First-principles data

Task: estimate the DFT-r2SCAN result for neutral antimony on the platinum site (site 2 of 5) in SrPt5Sb in P-1, no. 2 (42-atom supercell, referenced to the pure elements).
Answer: formation energy 0.85 eV

Q: What does r2SCAN+SOC give for a neutral cadmium self-interstitial in La3CdAlS7 in P6_3, no. 173 (24-atom supercell, referenced to the pure elements) (remark: doubtful: it includes the strain energy of another functional's geometry)?
A: The formation energy is 2.88 eV.

Q: What does SevenNet-l3i5 (machine-learned potential) give for a neutral H interstitial in NbCo4Ag in F-43m (24-atom cell, from the pure elements)?
A: The formation energy is -0.02 eV.

Q: What does DFT-PBEsol give for a neutral Sb-on-Ga antisite (site 2 of 4) in InGa4AlSb6 in Pm (24-atom cell, from the pure elements) (remark: doubtful)?
A: The formation energy is 1.46 eV.

Task: estimate the DFT-HSE06 result for a neutral Cr-on-Ta antisite (site 1 of 2) in Ti2CrTa3C6 in C2/m (24-atom cell, from the pure elements) (remark: doubtful: it includes the strain energy of another functional's geometry).
Answer: formation energy 1.96 eV

Task: estimate the MACE-MPA-0 (machine-learned potential) result for a neutral strontium monovacancy in SrAu4Sb in F-43m, no. 216 (24-atom supercell, referenced to the pure elements).
Answer: formation energy 2.90 eV

Task: estimate the HSE06+D3(BJ) result for a neutral Te vacancy (site 3 of 8) in HfZr2PtTe8 in P3m1 (36-atom cell, from the pure elements) (remark: doubtful: it includes the strain energy of another functional's geometry).
Answer: formation energy 3.44 eV

Q: What does rVV10 give for a neutral selenium vacancy (site 2 of 4) in selenium in P2_12_12_1, no. 19 (32-atom supercell, referenced to the pure elements)?
A: The formation energy is 0.20 eV.

Q: What does PET-OMat-S (machine-learned potential) give for a neutral chlorine monovacancy (next to 2 Cl) in Rb2AgCl7 in C2/m, no. 12 (40-atom supercell, referenced to the pure elements)?
A: The formation energy is 1.44 eV.

Task: estimate the DFT-PBEsol result for a neutral barium monovacancy (site 1 of 3) in Ba3Ca in C2/m, no. 12 (32-atom simulation cell, Ba-rich chemical potentials).
Answer: formation energy 0.98 eV

Task: estimate the DFT-HSE06 result for neutral germanium on the tin site (next to 3 C and 1 Ge) in Sn2Si6C5Ge3 in Pm, no. 6 (32-atom supercell, referenced to the pure elements) (remark: doubtful: it includes the strain energy of another functional's geometry).
Answer: formation energy -0.38 eV

Q: What does rev-vdW-DF2 give for a neutral In interstitial in Ir4InSe8 in I-4m2 (26-atom cell, from the pure elements) (remark: doubtful: it includes the strain energy of another functional's geometry)?
A: The formation energy is -0.14 eV.

Q: What does DFT-PBEsol give for neutral manganese on the sodium site (site 1 of 3) in Na2MnSiSe4 in P-4, no. 81 (32-atom supercell, referenced to the pure elements)?
A: The formation energy is 2.66 eV.

Task: estimate the DFT-HSE06 result for neutral gallium on the silicon site (3-fold site) in Y3GaSi3 in Imm2, no. 44 (35-atom supercell, referenced to the pure elements) (remark: doubtful: it includes the strain energy of another functional's geometry).
Answer: formation energy -0.14 eV

Q: What does PET-MAD-S 1.6 (machine-learned potential) give for neutral magnesium on the scandium site in MgSc2Hf in P4/mmm, no. 123 (48-atom supercell, referenced to the pure elements)?
A: The formation energy is 0.11 eV.

Task: estimate the rev-vdW-DF2 result for a neutral Ta-on-W antisite in Ta2V3W in R-3m (24-atom cell, from the pure elements) (remark: doubtful: it includes the strain energy of another functional's geometry).
Answer: formation energy 0.62 eV

Q: What does MACE-MPA-0 (machine-learned potential) give for a neutral strontium monovacancy in SrPd2ZnGa in I-4m2, no. 119 (25-atom supercell, referenced to the pure elements)?
A: The formation energy is 3.03 eV.

Task: estimate the DFT-HSE06 result for a neutral F interstitial in Rb2MgCdF6 in Fm-3m (30-atom cell, from the pure elements) (remark: doubtful: it includes the strain energy of another functional's geometry).
Answer: formation energy 1.37 eV

Q: What does r2SCAN+rVV10 give for a neutral cobalt monovacancy (next to 2 Al, 6 Co and 4 Ti) in Ti2Co3Al3 in P4mm, no. 99 (32-atom supercell, referenced to the pure elements)?
A: The formation energy is 1.39 eV.

Task: estimate the WC result for a neutral rubidium monovacancy (next to 2 Br, 3 Cl and 1 H) in Rb4HCl2Br in P2/m, no. 10 (32-atom supercell, referenced to the pure elements) (remark: doubtful: it includes the strain energy of another functional's geometry).
Answer: formation energy 3.60 eV

Q: What does DFT-HSE06 give for neutral interstitial copper in Ba3WO5Cl2 in P2_1/m, no. 11 (44-atom supercell, referenced to the pure elements)?
A: The formation energy is 3.24 eV.

Q: What does DFT-r2SCAN give for a neutral gallium monovacancy in famatinite-type In3GaAs4 (32-atom supercell, referenced to the pure elements)?
A: The formation energy is 3.72 eV.

Task: estimate the DFT-r2SCAN result for a neutral aluminum monovacancy (next to 1 As and 3 Sb) in Ga3AlAs3Sb in R3m, no. 160 (48-atom supercell, referenced to the pure elements).
Answer: formation energy 2.07 eV

Task: estimate the DFT-r2SCAN result for a neutral Ta-on-Se antisite (next to 1 Sn and 2 Ta) in HfTa2SnSe8 in P2/m (36-atom cell, from the pure elements) (remark: doubtful: it includes the strain energy of another functional's geometry).
Answer: formation energy 2.36 eV